Computed values

At the HSE level, a silver atom occupying an aluminum lattice site in wurtzite AlN (charge -1, spin 1/2, about C3v symmetry, nucleus: Al with 4 N at 1.84 to 1.91 Å, 4.97 Å from the atom with the most spin, mean of 3 alike) shows a quadrupole coupling constant CQ(²⁷Al) of -3.43 MHz, an asymmetry parameter η of 0.45, an atomic spin population (Voronoi partitioning) of 0.004 electrons, a site-projected net spin of p character (PAW sphere) of 0.001 electrons and an atomic d spin population ρd (PAW sphere) of 0.002 electrons.